r2SCAN gives the Mg-Ge pair (Mg_Al–Ge_Al) in AlN (defect charge of 0) (remark: such values missed their lab check) an initial-state ΔE_B(N 1s), defective minus perfect crystal, for a single atom 3.4 Å from the defect centre (lower signed value of 2 site types there) of -0.80 eV and an initial-state N 1s core-level binding energy shift relative to the pristine crystal for an atom 3.4 Å from the defect center (higher value of 2 inequivalent site types at that distance) of 0.02 eV. r2SCAN predicts that the H-In pair (Hᵢ–In_Ga) in GaN (defect charge of -1) (remark: such values missed their lab check) has a nitrogen 1s initial-state chemical shift in binding energy, referenced to the perfect lattice and averaged over the 2 atoms in the lower-valued of 2 distinct sets lying 2.1 Å from the centre of the defect of -0.96 eV, an initial-state N 1s core-level binding energy shift relative to the pristine crystal for an atom 2.1 Å from the defect center (higher value of 2 inequivalent site types at that distance) of -0.70 eV, an initial-state ΔE_B(N 1s), defective minus perfect crystal, for a single atom 3.0 Å from the defect centre (lower signed value of 2 site types there) of -0.76 eV, a mean N 1s BE shift vs. defect-free bulk in the initial-state approximation (2 atoms 3.0 Å from the defect centre, higher-valued of 2 groups at this distance) of -0.53 eV and a ΔE_B(N 1s) w.r.t. perfect bulk (initial-state approx., 1 atom, 3.1 Å from defect center) of -0.49 eV.